Calculated properties

- Fe3N2S (space group Cc, No. 9): r²SCAN shear modulus of elasticity 45 GPa, elastic modulus (E) 120 GPa
- W2OsC (space group R-3m): r²SCAN calculated density 18.22 g/cc, E_hull (compound itself excluded from the hull) 263 meV atom⁻¹, E_coh 7.76 eV atom⁻¹, density of states at the Fermi level 0.43 per eV per atom
- TiTaFe4Ge2 (space group P4/mmm, No. 123): r²SCAN heat of formation -0.2 eV atom⁻¹
- Fe7Pt4Ga (space group Pmmm): r²SCAN shear modulus of elasticity 46 GPa, elastic modulus (E) 129 GPa
- InNbTe3 (space group Pc, No. 7): r2SCAN+rVV10 calculated density 6.61 g/cc, E_hull (compound itself excluded from the hull) 34 meV atom⁻¹, E_coh 3.86 eV atom⁻¹
- Co2Ru5 (space group C2/m): r²SCAN mean atomic volume 13 Å^3/atom
- Nb2VS9 (space group P21/m, No. 11), double counting: fixed, bands: pbesol, kelvin: 600: PBEsol+DMFT at 600 K with a fixed double counting magnetic-ion character at the poorer band edge in DMFT, set to 0 if gapless or if a wide band determines the gap 0.00 %
- Sr2ZnSeO6 (space group R-3): r²SCAN calculated density 5.95 g/cc, E_hull (compound itself excluded from the hull) 48 meV atom⁻¹, E_coh 4.46 eV atom⁻¹
- Zn2HfGeO6 (space group Pna21, No. 33): r²SCAN calculated density 7.17 g/cc, E_hull (compound itself excluded from the hull) 94 meV atom⁻¹, E_coh 5.30 eV atom⁻¹
- AcCrGe3 (space group P63/mmc, No. 194), double counting: fixed, bands: r2scan, kelvin: 600: r2SCAN+DMFT at 600 K with a fixed double counting magnetic-ion character at the poorer band edge in DMFT, set to 0 if gapless or if a wide band determines the gap 0.00 %
- CuCoCr2Te6 (space group P3m1, No. 156): r2SCAN+rVV10 (remark: the magnetic order is undecided) largest site-resolved magnetic moment 3.06 μ_B, μ_0M_s 0.26 T, magnitude of the spin polarization at the Fermi level 20 %, energy change from FM to the most stable non-FM ordering 0.0 meV per magnetic atom
- TiV2O5 (space group P-1, No. 2): r2SCAN+U heat of formation -2.8 eV atom⁻¹
- Nb5Fe3 (space group Im-3m, No. 229): r²SCAN largest site-resolved magnetic moment 2.22 μ_B, μ_0M_s 0.35 T, magnitude of the spin polarization at the Fermi level 25 %, energy change from FM to the most stable non-FM ordering 23 meV per magnetic atom
- SnAs2O5 (space group C2/c, No. 15): r2SCAN+rVV10 calculated minimum direct energy gap 3.03 eV
- LiAgTi2N2S2 (space group Pmm2, No. 25): r2SCANh heat of formation -1.4 eV atom⁻¹
- Ni2W3Cl14 (space group P-1, No. 2): r2SCAN+U+rVV10 calculated density 4.07 g/cc